Simulation summary

According to HSEsol, AlYO3 (P3m1) has a calculated lowest direct bandgap of 4.897 eV. At the PBEsol level, M'-type YTaO4 shows a minimum first-shell distance around Y of 2.275 angstrom and a maximum first-shell bond length around yttrium of 2.494 angstrom. According to revTPSS, InGaAlP3 (P3m1) (on the lattice of InGaAlAs3) has a calculated E_gap of 0.75 eV. At the r2SCAN level, TiW3Co8 (P-4m2) shows a calculated E_gap of 0.00 eV. According to WC, Sr2ZrTiO6 (Pmm2) has an electron effective mass m* of 1.79 m_e. According to MS2, AgNaBeF4 (P63) (remark: doubtful: it includes the strain energy of another functional's geometry) has a ΔH_f of -2.38 eV per atom. At the PBE level, TaNbN2 (C2) (-0.5% biaxial strain in the (010) plane) shows a maximum first-shell bond length around tantalum of 2.171 angstrom and a strain along the (010) plane normal of 0.348 %. At the PBE+U level, RbVOF4 (Pnma) shows a largest atomic spin magnetic moment of 0.000 μB. At the PBEsol level, TiO2 (Pnma) (+0.75% shear strain between [100] and [001]) shows a frequency of the lowest Γ-point optical mode (negative values denote imaginary frequencies) of 26.28 cm⁻¹. At the PBE0@PBE level, GeBiSb3S7 (P3m1) (at 1 GPa) (remark: doubtful: the step to a band edge, which was taken from another method's bands, may not hold here) shows a calculated E_gap of 1.24 eV. According to r2SCAN+rVV10, 1T-VSe2 (P-3m1) (on the lattice of PtSe2) (remark: doubtful: it relaxed to a cell whose proportions differ from the given one's by over 8%) has a density of states N(E) averaged over approximately E_F ± 0.2 eV of 0.837 states/eV per atom, an average electron speed at the Fermi level of 2.523 10⁵ m/s, a spin polarization near the Fermi level of 80.13 % and a largest atomic spin magnetic moment of 1.523 μB. According to PBE, alpha-quartz GeO2 (P3221) (+0.75% biaxial strain in the (11-20) plane) has an energy relative to the unstrained structure of 0.361 meV per atom and a mean in-plane normal stress in the tension-positive convention of 0.634 GPa.